First-principles data

Within PET-OMat-S (machine-learned potential), ordered InAs0.4Sb0.6 in Imm2 (biaxially strained by -4.5% in the (001) plane) is found to have an energy relative to the unstrained cell of 25.34 meV/atom and a mean in-plane stress, positive in tension of -2.833 GPa. CdSb2 (cadmium antimonide) in I4_122 ((110) plane strained biaxially by +1.5%, remaining dimensions unchanged) was studied in r²SCAN, where its energy relative to the unstrained cell equals 3.810 meV/atom and its mean in-plane stress, positive in tension equals 1.216 GPa. zinc-blende cadmium telluride in F-43m (biaxially strained by +2% in the (110) plane) was studied in PET-OMAD-S+D3(BJ) (machine-learned potential), where its energy relative to the unstrained cell equals 5.537 meV/atom and its mean in-plane stress, positive in tension equals 1.340 GPa. Within PBEsol, dipotassium ditelluride in Pbam (biaxially strained by -2.4% in the (001) plane) is found to have an energy relative to the unstrained cell of 4.295 meV/atom and a mean in-plane stress, positive in tension of -0.874 GPa. Within MS1, RbPBr6 in C2/m (biaxially strained by -1.5% in the (001) plane) is found to have an energy relative to the unstrained cell of 0.781 meV/atom and a mean in-plane stress, positive in tension of -0.173 GPa. Within r²SCAN, B3As2Sb in Imm2 (biaxially strained by -1.2% in the (010) plane) is found to have an energy relative to the unstrained cell of 4.564 meV/atom and a mean in-plane stress, positive in tension of -4.045 GPa. rock-salt chromium monocarbide ((110) plane strained biaxially by +1.6%, remaining dimensions unchanged) was studied in LDA (remark: doubtful), where its energy relative to the unstrained cell equals 10.23 meV/atom and its mean in-plane stress, positive in tension equals 12.70 GPa. Within mBEEF, cubic boron arsenide (+1.6% uniaxial deformation along [110], cell otherwise fixed) is found to have an energy relative to the unstrained cell of 3.539 meV/atom and a uniaxial stress, positive in tension of 5.272 GPa. ordered Ga0.8Al0.2P0.8Sb0.2 in Imm2 ((001) plane strained biaxially by -3%, remaining dimensions unchanged) was studied in PBEsol, where its energy relative to the unstrained cell equals 22.79 meV/atom and its mean in-plane stress, positive in tension equals -6.002 GPa. Within EAM (force field), TiPt6Pd in P4/mmm (+2% biaxial strain in the (001) plane) is found to have an energy relative to the unstrained cell of 6.444 meV/atom and a mean in-plane stress, positive in tension of 3.207 GPa. yttrium niobate in P2/c ([100] axis strained uniaxially by +2.4%) was studied in r²SCAN, where its energy relative to the unstrained cell equals 5.341 meV/atom and its uniaxial stress, positive in tension equals 5.890 GPa. Within r²SCAN, RbLi2SbBr6 in R-3 (biaxially strained by -1.6% in the (0001) plane) is found to have an energy relative to the unstrained cell of 1.978 meV/atom and a mean in-plane stress, positive in tension of -0.591 GPa. Within r2SCAN+SOC, ordered Mo0.75W0.25O3 in Cm (biaxially strained by +1.2% in the (001) plane) is found to have an energy relative to the unstrained cell of 1.576 meV/atom and a mean in-plane stress, positive in tension of 1.351 GPa. ordered Mg0.4Cd0.6Se0.6Te0.4 in R3m ([0001] axis strained uniaxially by -1.2%) was studied in PBEsol, where its energy relative to the unstrained cell equals 0.703 meV/atom and its uniaxial stress, positive in tension equals -0.626 GPa. Ag3As11 (silver arsenide) in Cm (biaxially strained by -1% in the (001) plane) was studied in MACE-MPA-0 (machine-learned potential), where its energy relative to the unstrained cell equals 0.868 meV/atom. Sr2AuBiO6 (strontium gold bismuth oxide) in C2/m (biaxially strained by -0.8% in the (010) plane) was studied in MACE-MPA-0+D3(BJ) (machine-learned potential), where its energy relative to the unstrained cell equals 0.850 meV/atom and its mean in-plane stress, positive in tension equals -1.132 GPa.